{"formula": "AlBP2", "sg": "P-4m2, tetragonal", "case": "under uniaxial strain of +2% in the [100] direction, other dimensions fixed", "xc": "GGA-PBEsol", "mean distance to the closest neighbouring atom [Å]": 2.120, "min. B–1NN distance [Å]": 2.046, "longest B–neighbour distance in the first coordination sphere [Å]": 2.070}
{"formula": "HfPtSi", "sg": "F-43m, cubic", "case": "(001)-plane biaxial strain: +2.4%, cell clamped out of plane", "xc": "GGA-PBEsol", "mean distance to the closest neighbouring atom [Å]": 2.657, "min. Hf–1NN distance [Å]": 2.657, "longest Hf–neighbour distance in the first coordination sphere [Å]": 2.657}
{"formula": "MgSnO2", "sg": "P-4m2", "case": "on the lattice of MgZnO2", "xc": "GGA-PBEsol", "mean distance to the closest neighbouring atom [Å]": 1.912, "average distance from the Sn site to its 4 nearest neighbors [Å]": 2.135}
{"formula": "tungsten diarsenide", "sg": "C2/m, monoclinic", "case": "with the lattice vectors of NbAs2", "xc": "GGA-PBEsol", "mean distance to the closest neighbouring atom [Å]": 2.600, "average distance from the W site to its 11 nearest neighbors [Å]": 2.832}
{"formula": "MoPd3", "sg": "I4/mmm", "case": "on the lattice of NbPd3", "xc": "GGA-PBEsol", "mean distance to the closest neighbouring atom [Å]": 2.742, "average distance from the Mo site to its 12 nearest neighbors [Å]": 2.767}
{"formula": "titanium trialuminide", "sg": "I4/mmm, tetragonal", "case": "with the lattice vectors of VAl3", "xc": "GGA-PBEsol", "mean distance to the closest neighbouring atom [Å]": 2.643, "average distance from the Ti site to its 12 nearest neighbors [Å]": 2.736}
{"formula": "zinc telluride", "case": "(001)-plane biaxial strain: -3.6%, cell clamped out of plane", "xc": "GGA-PBEsol", "mean distance to the closest neighbouring atom [Å]": 2.563, "min. Te–1NN distance [Å]": 2.563, "longest Te–neighbour distance in the first coordination sphere [Å]": 2.563}
{"formula": "rock-salt calcium telluride", "case": "(001)-plane biaxial strain: +2%, cell clamped out of plane", "xc": "GGA-PBEsol", "mean distance to the closest neighbouring atom [Å]": 3.146, "min. Te–1NN distance [Å]": 3.146, "longest Te–neighbour distance in the first coordination sphere [Å]": 3.209}
{"formula": "lutetium monosulfide", "sg": "Fm-3m, cubic", "case": "with the lattice vectors of LaS", "xc": "GGA-PBEsol", "mean distance to the closest neighbouring atom [Å]": 2.903, "average distance from the Lu site to its 6 nearest neighbors [Å]": 2.903}
{"formula": "gold", "case": "(110)-plane biaxial strain: +3%, cell clamped out of plane", "xc": "GGA-PBEsol", "mean distance to the closest neighbouring atom [Å]": 2.886, "min. Au–1NN distance [Å]": 2.886, "longest Au–neighbour distance in the first coordination sphere [Å]": 2.973}
{"formula": "ZnS", "sg": "F-43m", "case": "on the lattice of ZnSe", "xc": "GGA-PBEsol", "mean distance to the closest neighbouring atom [Å]": 2.443, "average distance from the S site to its 4 nearest neighbors [Å]": 2.443}
{"formula": "hcp hafnium", "sg": "P6_3/mmc, hexagonal", "case": "sheared by +2.25% between the [1-100] and [11-20] axes", "xc": "GGA-PBEsol", "mean distance to the closest neighbouring atom [Å]": 3.089, "min. Hf–1NN distance [Å]": 3.089, "longest Hf–neighbour distance in the first coordination sphere [Å]": 3.190}
{"formula": "LiCd", "sg": "Fd-3m, cubic", "case": "with the lattice vectors of LiAl", "xc": "GGA-PBEsol", "mean distance to the closest neighbouring atom [Å]": 2.736, "average distance from the Cd site to its 8 nearest neighbors [Å]": 2.736}
{"formula": "ordered W0.5Mo0.5N", "sg": "P-6m2, hexagonal", "case": "with the lattice vectors of TiMoN2", "xc": "GGA-PBEsol", "mean distance to the closest neighbouring atom [Å]": 2.134, "average distance from the W site to its 6 nearest neighbors [Å]": 2.124}
{"formula": "ordered TiPtGe0.5Si0.5", "sg": "P-4m2, tetragonal", "case": "sheared by +4.5% between the [001] and [110] axes", "xc": "GGA-PBEsol", "mean distance to the closest neighbouring atom [Å]": 2.518, "min. Ti–1NN distance [Å]": 2.507, "longest Ti–neighbour distance in the first coordination sphere [Å]": 2.594}
{"formula": "PbFCl-type lanthanum fluoride sulfide", "case": "(001)-plane biaxial strain: +3%, cell clamped out of plane", "xc": "GGA-PBEsol", "mean distance to the closest neighbouring atom [Å]": 2.705, "min. F–1NN distance [Å]": 2.601, "longest F–neighbour distance in the first coordination sphere [Å]": 3.162}
{"formula": "TiGeO4", "sg": "Cmmm", "case": "on the lattice of SnGeO4", "xc": "GGA-PBEsol", "mean distance to the closest neighbouring atom [Å]": 1.970, "average distance from the Ti site to its 6 nearest neighbors [Å]": 2.001}
{"formula": "Ta3Au", "sg": "Pm-3n", "case": "on the lattice of Zr3Au", "xc": "r²SCAN", "mean distance to the closest neighbouring atom [Å]": 2.837, "average distance from the Ta site to its 14 nearest neighbors [Å]": 3.202}
{"formula": "BV2", "sg": "P-3m1, trigonal", "case": "with the lattice vectors of CV2", "xc": "GGA-PBEsol", "mean distance to the closest neighbouring atom [Å]": 2.062, "average distance from the B site to its 6 nearest neighbors [Å]": 2.062}
{"formula": "PtNiSi4", "sg": "R-3m, rhombohedral", "case": "with the lattice vectors of CoNiSi4", "xc": "r²SCAN", "mean distance to the closest neighbouring atom [Å]": 2.246, "average distance from the Pt site to its 8 nearest neighbors [Å]": 2.366}
{"formula": "HfMoCO", "sg": "P3m1, trigonal", "case": "with the lattice vectors of HfMoCN", "xc": "GGA-PBEsol", "mean distance to the closest neighbouring atom [Å]": 2.195, "average distance from the O site to its 6 nearest neighbors [Å]": 2.259}
{"formula": "cadmium thioaluminate", "sg": "Fd-3m, cubic", "case": "with the lattice vectors of ZnAl2S4", "xc": "GGA-PBEsol", "mean distance to the closest neighbouring atom [Å]": 2.370, "average distance from the Cd site to its 4 nearest neighbors [Å]": 2.395}
{"formula": "AlB2-type scandium diboride", "case": "sheared by +0.75% between the [11-20] and [1-100] axes", "xc": "GGA-PBEsol", "mean distance to the closest neighbouring atom [Å]": 2.034, "min. Sc–1NN distance [Å]": 2.504, "longest Sc–neighbour distance in the first coordination sphere [Å]": 2.512}
{"formula": "ordered Mg0.5Zn0.5O", "sg": "P-6m2, hexagonal", "case": "(0001)-plane biaxial strain: -3%, cell clamped out of plane", "xc": "GGA-PBEsol", "mean distance to the closest neighbouring atom [Å]": 1.944, "min. Mg–1NN distance [Å]": 1.944, "longest Mg–neighbour distance in the first coordination sphere [Å]": 2.141}
{"formula": "niobium metal", "case": "under uniaxial strain of -3% in the [110] direction, other dimensions fixed", "xc": "r²SCAN", "mean distance to the closest neighbouring atom [Å]": 2.802, "min. Nb–1NN distance [Å]": 2.802, "longest Nb–neighbour distance in the first coordination sphere [Å]": 2.859}
{"formula": "MgPd3", "sg": "Pm-3m", "case": "on the lattice of LaPd3", "xc": "GGA-PBEsol", "mean distance to the closest neighbouring atom [Å]": 2.935, "average distance from the Mg site to its 12 nearest neighbors [Å]": 2.935}
{"formula": "nickel disilicide", "sg": "Fm-3m, cubic", "case": "sheared by +1.5% between the [001] and [110] axes", "xc": "GGA-PBEsol", "mean distance to the closest neighbouring atom [Å]": 2.325, "min. Ni–1NN distance [Å]": 2.325, "longest Ni–neighbour distance in the first coordination sphere [Å]": 2.341}
{"formula": "zinc-blende AlP", "sg": "F-43m", "case": "+2.4% uniaxial strain along [001], other dimensions held", "xc": "GGA-PBEsol", "mean distance to the closest neighbouring atom [Å]": 2.387, "min. Al–1NN distance [Å]": 2.387, "longest Al–neighbour distance in the first coordination sphere [Å]": 2.387}
{"formula": "antiperovskite K3BrO", "case": "with the lattice vectors of K3AuO", "xc": "GGA-PBEsol", "mean distance to the closest neighbouring atom [Å]": 2.818, "average distance from the Br site to its 12 nearest neighbors [Å]": 3.681}
{"formula": "L12 YIn3", "case": "(001)-plane biaxial strain: +1.5%, cell clamped out of plane", "xc": "GGA-PBEsol", "mean distance to the closest neighbouring atom [Å]": 3.253, "min. Y–1NN distance [Å]": 3.253, "longest Y–neighbour distance in the first coordination sphere [Å]": 3.277}
{"formula": "HfNbN", "sg": "P3m1, trigonal", "case": "with the lattice vectors of HfMoN", "xc": "GGA-PBEsol", "mean distance to the closest neighbouring atom [Å]": 2.165, "average distance from the Nb site to its 3 nearest neighbors [Å]": 2.158}
{"formula": "divanadium carbide", "sg": "P-3m1, trigonal", "case": "with the lattice vectors of Ta2C", "xc": "GGA-PBEsol", "mean distance to the closest neighbouring atom [Å]": 2.058, "average distance from the V site to its 3 nearest neighbors [Å]": 2.058}